First-principles data

tantalum disilicide (TaSi2) [P6222], sulfur trapped by the tantalum vacancy, S coordinated by 5 Si and 1 Ta
functional: r2SCAN+rVV10 on rescaled r2SCAN geometries
remark: not checked against measurements
interstitial S–vacancy binding energy without zero-point correction (positive = attractive): 3.90 eV
zero-point-corrected vacancy binding energy E_bind of interstitial S (ZPE from r2SCAN, positive when binding is favorable): 3.91 eV